Calculated properties

rSCAN gives monoclinic Cd3Al3SbAs2Se3 in Cm, #8 (remark: doubtful: it includes the strain energy of another functional's geometry) an excess enthalpy over a mechanical mixture of R3m CdAlAsSe and R3m CdAlSbSe of 0.172 meV/atom.